Calculated properties

| Compound | Space group | Functional | Result |
|---|---|---|---|
| Ta3Fe | P4/mmm | r2SCAN meta-GGA | interband ε2 at 3 eV 18; interband ε2 at 5 eV 12 |
| ZrAu6Zn5 | Cmmm | r2SCAN meta-GGA | interband ε2 at 0.5 eV 96; interband ε2 at 0.75 eV 73; interband ε2 at 1 eV 48; interband ε2 at 1.25 eV 44; interband ε2 at 1.5 eV 32; interband ε2 at 2 eV 23 |
| NiRh4Pd | P4/mmm, No. 123 | r2SCAN meta-GGA | interband ε2 at 0.5 eV 200; interband ε2 at 0.75 eV 109; interband ε2 at 1 eV 74; interband ε2 at 1.25 eV 54; interband ε2 at 1.5 eV 42; interband ε2 at 2 eV 27 |
| YMgNi4 | F-43m | r2SCAN meta-GGA | interband ε2 at 3 eV 9.3; interband ε2 at 5 eV 9.1 |
| Sc4MoRu5 | P4/mmm, No. 123 | r2SCAN meta-GGA | interband ε2 at 3 eV 20; interband ε2 at 5 eV 14 |
| ordered YTa0.5Nb0.5Ge | P-4m2, No. 115 | r2SCAN meta-GGA | interband ε2 at 0.5 eV 27; interband ε2 at 0.75 eV 17; interband ε2 at 1 eV 15; interband ε2 at 1.25 eV 16; interband ε2 at 1.5 eV 18; interband ε2 at 2 eV 18 |
| Zr3Ru4Al | R-3m, No. 166 | r2SCAN meta-GGA | interband ε2 at 3 eV 23; interband ε2 at 5 eV 15 |
| SrPd2Ge | R-3m, No. 166 | r2SCAN meta-GGA | interband ε2 at 0.5 eV 2.6; interband ε2 at 0.75 eV 2.6; interband ε2 at 1 eV 2.4; interband ε2 at 1.25 eV 2.6; interband ε2 at 1.5 eV 9.0; interband ε2 at 2 eV 6.4 |
| In4Ge | C2/m | r2SCAN meta-GGA | interband ε2 at 0.5 eV 102; interband ε2 at 0.75 eV 105; interband ε2 at 1 eV 59; interband ε2 at 1.25 eV 43; interband ε2 at 1.5 eV 37; interband ε2 at 2 eV 25 |
| ScZr4Ru5 | P4/mmm, No. 123 | r2SCAN meta-GGA | interband ε2 at 3 eV 20; interband ε2 at 5 eV 13 |
| CaPdPtAl5 | Imm2, No. 44 | r2SCAN meta-GGA | interband ε2 at 0.5 eV 45; interband ε2 at 0.75 eV 39; interband ε2 at 1 eV 36; interband ε2 at 1.25 eV 36; interband ε2 at 1.5 eV 24; interband ε2 at 2 eV 18 |
| Hf4Ir2In5 | P2/m | r2SCAN meta-GGA | interband ε2 at 3 eV 16; interband ε2 at 5 eV 12 |